When Ag10 Al2 Sr1 in P4/nmm, #129 is calculated with DFT-r2SCAN, the enthalpy of formation is -0.14 eV atom⁻¹. When Cs2VF5 in Pnma is calculated with r²SCANh, the mean atomic volume is 18.6 Å3/atom. When B1 Ca3 O3 Sb1 in P6_3/mmc, #194 is calculated with DFT-HSE06, the calculated electronic band gap is 2.89 eV. When the (1 1 0) surface of Cl1 F3 Si1 in P2_1, #4 is calculated with r²SCAN+rVV10, the γ_surf is 0.10 J m-2. We ran DFT-HSE06 on ordered Ta0.5Nb0.5O2 in I4_1, #80 and found that its calculated electronic band gap is 1.22 eV. We ran DFT-r2SCAN on N4 Ti6 Zn1 in P6_3/mmc, #194 and found that its total magnetic moment per atom is 0.00 μ_B/atom. When Ba2 O4 V1 in P2_1/c, #14 is calculated with DFT-r2SCAN, the mean atomic volume is 17.3 Å3/atom. When Tl2B2Se7 in C2/c is calculated with HSE06+D3, the total magnetic moment per atom is 0.00 μ_B/atom.